{"compound": "CdInGaTe4", "space_group": "I-4", "method": "DFT (LDA)", "Debye temperature from elastic constants [K]": 184.3}